Computed values

With PET-OMat-S (machine-learned potential), we obtain for a neutral hafnium vacancy defect in Mg$_2$HfO$_4$ (Fd-3m, #227) (28-atom supercell, referenced to the pure elements) a formation energy of 14.14 eV.

With WC, we obtain for a (001)-oriented V$_3$Ru surface (Cmcm, #63) (film thickness 8.4 Å) a density of states within about 0.2 eV of the Fermi level of 1.081 states/eV per atom.